Computed values

r2SCAN + spin-orbit coupling run on La2Se3 (space group P-3m1) finished: band gap Eg including spin-orbit coupling (r2SCAN) = 2.13 eV [measured: La2Se3 (I-43d): band gap = 2.3 eV]
r2SCAN + spin-orbit coupling run on B5CdK3O10 (space group P2_1/c) finished: band gap Eg including spin-orbit coupling (r2SCAN) = 4.50 eV
r2SCAN + spin-orbit coupling run on C18H17BrO2S (space group P-1) finished: band gap Eg including spin-orbit coupling (r2SCAN) = 3.79 eV
r2SCAN + spin-orbit coupling run on BeTe2Zn (space group Pmn2_1) finished: band gap Eg including spin-orbit coupling (r2SCAN) = 1.91 eV
r2SCAN + spin-orbit coupling run on LaAg3P2S8 (space group C2/c) finished: band gap Eg including spin-orbit coupling (r2SCAN) = 2.30 eV
r2SCAN + spin-orbit coupling run on Sc11Nb3O24 (space group P1) finished: band gap Eg including spin-orbit coupling (r2SCAN) = 3.72 eV
r2SCAN + spin-orbit coupling run on As2Ba2Sr (space group P-3m1) finished: band gap Eg including spin-orbit coupling (r2SCAN) = 0.65 eV
r2SCAN + spin-orbit coupling run on MgSb2Sr2 (space group Cmc2_1) finished: band gap Eg including spin-orbit coupling (r2SCAN) = 1.03 eV
r2SCAN + spin-orbit coupling run on Cl6Zn (space group P-1) finished: band gap Eg including spin-orbit coupling (r2SCAN) = 2.34 eV
r2SCAN + spin-orbit coupling run on HgSnTe4Tl2 (space group I-42m) finished: band gap Eg including spin-orbit coupling (r2SCAN) = 0.18 eV
r2SCAN + spin-orbit coupling run on Al2MgO6Te (space group C2/c) finished: band gap Eg including spin-orbit coupling (r2SCAN) = 3.68 eV
r2SCAN + spin-orbit coupling run on Bi2CaMg2 (space group P-3m1) finished: band gap Eg including spin-orbit coupling (r2SCAN) = 0.50 eV
r2SCAN + spin-orbit coupling run on B2Ba3Se6 (space group C2/m) finished: band gap Eg including spin-orbit coupling (r2SCAN) = 2.12 eV
r2SCAN + spin-orbit coupling run on AgO2Y (space group Pnma) finished: band gap Eg including spin-orbit coupling (r2SCAN) = 2.09 eV
r2SCAN + spin-orbit coupling run on BaCl2 (space group P-62m) finished: band gap Eg including spin-orbit coupling (r2SCAN) = 5.01 eV
r2SCAN + spin-orbit coupling run on C14H10N4 (space group P21/c) finished: band gap Eg including spin-orbit coupling (r2SCAN) = 4.33 eV